{"formula": "Al1 Ga3 N4", "sg": "Pm-3m", "xc": "r²SCAN", "formation enthalpy [eV atom⁻¹]": -0.48}
{"formula": "Al1 B6 In1 N4 P4", "sg": "Pm", "xc": "r²SCAN+D3(BJ)", "remark": "doubtful", "formation enthalpy [eV atom⁻¹]": -0.22}
{"formula": "Bi2Sb4Se9", "case": "sheet", "xc": "GGA-PBEsol", "formation enthalpy [eV atom⁻¹]": -0.28}
{"formula": "Ga2AlB2P5", "sg": "R3m", "xc": "PBE+D3(BJ)", "remark": "doubtful: it includes the strain energy of another functional's geometry", "formation enthalpy [eV atom⁻¹]": -0.22}
{"formula": "In3GaScAlN6", "sg": "Cm", "xc": "MACE-MPA-0 (machine-learned potential)", "formation enthalpy [eV atom⁻¹]": -0.54}
{"formula": "chalcopyrite silver gallium diselenide", "sg": "I-42d", "xc": "SevenNet-l3i5 (machine-learned potential)", "formation enthalpy [eV atom⁻¹]": -0.45, "lab value": "formation enthalpy = -239.4 kJ/mol (298 K, EMF)"}
{"formula": "O4 Si1 Sn1", "sg": "P2₁/c", "xc": "WC", "remark": "doubtful: it includes the strain energy of another functional's geometry", "formation enthalpy [eV atom⁻¹]": -2.07}
{"formula": "Al1 Co1 Pt1", "sg": "I4mm", "xc": "GGA-PBE", "remark": "doubtful: it includes the strain energy of another functional's geometry", "formation enthalpy [eV atom⁻¹]": -0.43}
{"formula": "α-quartz germanium oxide", "sg": "P3₂21", "xc": "SevenNet-l3i5 (machine-learned potential)", "formation enthalpy [eV atom⁻¹]": -1.61, "lab value": "formation enthalpy = -131.7 kcal/mol (quartz type)"}
{"formula": "Bi2 S5 Sb2 Te1", "sg": "Cm", "xc": "PBE+D3(BJ)", "formation enthalpy [eV atom⁻¹]": -0.37}
{"formula": "Ag1 Na1 O6 Ti1 W1", "sg": "R3", "xc": "GGA-PBE", "formation enthalpy [eV atom⁻¹]": -2.06}
{"formula": "In3AlGa2S3Se3", "sg": "Cm", "xc": "PET-MAD-S 1.6+D3(BJ) (machine-learned potential)", "formation enthalpy [eV atom⁻¹]": -0.73}
{"formula": "Mo1 N6 Nb5", "sg": "P-6m2", "xc": "LDA", "formation enthalpy [eV atom⁻¹]": -1.40}
{"formula": "Hf2 S5 Se1 Zr1", "sg": "P3m1", "xc": "GGA-PBE", "remark": "doubtful: it includes the strain energy of another functional's geometry", "formation enthalpy [eV atom⁻¹]": -1.53}
{"formula": "BaSrTi2O6", "sg": "I4mm", "xc": "MACE-MPA-0+D3(BJ) (machine-learned potential)", "formation enthalpy [eV atom⁻¹]": -3.35}
{"formula": "TlPbI₃ (thallium lead triiodide)", "sg": "Cmcm", "xc": "PET-MAD-S 1.6 (machine-learned potential)", "formation enthalpy [eV atom⁻¹]": -0.92}
{"formula": "Al1 Ga1 Mg1 S4", "sg": "R3m", "case": "2D slab, 1L", "xc": "vdW-DF-C09", "remark": "doubtful: it includes the strain energy of another functional's geometry", "formation enthalpy [eV atom⁻¹]": -1.00}
{"formula": "Mo2 Ta2 W1", "sg": "I4mm", "xc": "PET-OMAD-S (machine-learned potential)", "formation enthalpy [eV atom⁻¹]": -0.16}
{"formula": "gamma-phosphorus(V) nitride", "xc": "AM05", "remark": "doubtful: it includes the strain energy of another functional's geometry", "formation enthalpy [eV atom⁻¹]": -0.32, "lab value": "P3N5 (phase not stated): formation enthalpy = -71.4 kcal/mol (relative to white phosphorus)"}
{"formula": "Ta3Nb2Si3C2", "sg": "Imm2", "xc": "LDA", "remark": "doubtful: it includes the strain energy of another functional's geometry", "formation enthalpy [eV atom⁻¹]": -0.20}
{"formula": "NiS₂ (nickel disulphide)", "sg": "Pnma", "xc": "PET-OMat-S (machine-learned potential)", "formation enthalpy [eV atom⁻¹]": -0.22, "lab value": "NiS2 (Pa-3): formation enthalpy = -131.4 kJ/mol (298 K)"}
{"formula": "Al1 Ga1 In2 O6", "sg": "Cm", "xc": "LDA", "remark": "doubtful: it includes the strain energy of another functional's geometry", "formation enthalpy [eV atom⁻¹]": -2.32}
{"formula": "Rb2KAsF6", "sg": "Fm-3m", "xc": "r²SCAN", "formation enthalpy [eV atom⁻¹]": -2.69}
{"formula": "Mg2 O5 Zn3", "sg": "Imm2", "xc": "GGA-PBE", "formation enthalpy [eV atom⁻¹]": -1.89}
{"formula": "As1 In6 P4 Sb1", "sg": "Pm", "xc": "PET-OMat-S (machine-learned potential)", "formation enthalpy [eV atom⁻¹]": -0.19}
{"formula": "S1 Se7", "sg": "I4/mmm", "xc": "r²SCAN+rVV10", "remark": "doubtful: it includes the strain energy of another functional's geometry", "formation enthalpy [eV atom⁻¹]": 0.26}
{"formula": "Al2 Ga1 S1 Se2", "sg": "Cm", "xc": "PET-OMat-S+D3(BJ) (machine-learned potential)", "formation enthalpy [eV atom⁻¹]": -0.69}
{"formula": "Bi2 S11 Sb6 Se1", "sg": "Pm", "xc": "MACE-MPA-0 (machine-learned potential)", "remark": "doubtful: it includes the strain energy of another functional's geometry", "formation enthalpy [eV atom⁻¹]": -0.24}
{"formula": "Ir1 Pt1 Si2", "sg": "P2₁/m", "xc": "r²SCAN", "remark": "doubtful: it includes the strain energy of another functional's geometry", "formation enthalpy [eV atom⁻¹]": -0.78}
{"formula": "HfMoN2", "sg": "P-6m2", "xc": "GGA-PBE", "remark": "doubtful: it includes the strain energy of another functional's geometry", "formation enthalpy [eV atom⁻¹]": -1.01}
{"formula": "C1 Si3", "sg": "R3m", "xc": "MACE-MPA-0 (machine-learned potential)", "formation enthalpy [eV atom⁻¹]": 0.24}
{"formula": "rhombohedral perovskite BiAlO₃", "xc": "GGA-PBEsol", "formation enthalpy [eV atom⁻¹]": -2.21}